Computed values

| Formula | Symmetry | Functional | Result |
|---|---|---|---|
| InN2Ti3 | P63/mmc, no. 194 | r2SCAN | phonon-limited resistivity at 300 K along the best direction in r2SCAN, with any correction for spin-orbit coupling 74.67 μΩ cm |
| InLa2Te | R-3m, no. 166 | r2SCAN, quasi-harmonic to first order | mean linear thermal expansion at 300 K by r2SCAN 10.7 10⁻⁶/K; mean linear thermal expansion from 300 to 1000 K by r2SCAN 11.1 10⁻⁶/K; mean Grüneisen parameter at 300 K by r2SCAN 1.31; thermal pressure coefficient at 300 K by r2SCAN 1.54 MPa/K |
| BaCu2O2 | I41/amd, no. 141 | a photodiode's simulation (drift-diffusion, with HSE06's gap and AMSET on r2SCAN's bands) | photodiode bandwidth 2.21 GHz; bandwidth-efficiency product 2.21 GHz; saturation current density 192.5 A/cm²; quantum efficiency at 193 nm 100 % |
| Ag3O4Sb | P4122, no. 91 | HSEsol | calculated band gap 1.12 eV |